| Crystal | Space group | System | Method | Remark | Isotropic ⁷³Ge hyperfine constant [MHz] | ⁷³Ge dipolar hyperfine constant T (A∥ = a_iso + 2T) [MHz] |
|---|---|---|---|---|---|---|
| Ge (germanium) | - | substitutional C impurity adjacent to a substitutional Bi impurity (CGe–BiGe), at the measured lattice, charge 0, spin 1/2, about C3v symmetry, nucleus: Ge with 4 Ge at 2.44 to 2.46 Å, 3.65 Å from the atom with the most spin, mean of 3 alike | DD-PBE0 on HSE06 geometries | the isotropic part lacks core polarization | -8.67 | -0.43 |
| rutile GeO2 | P42/mnm | vanadium (V, which isn't a vacancy) on Ge's site, charge -1, spin 1, about D2h symmetry, nucleus: Ge with 6 O at 1.84 to 1.93 Å, 2.87 Å from the atom with the most spin, mean of 2 alike | r2SCAN on HSE06 geometries | the isotropic part lacks core polarization | -17.7 | -0.14 |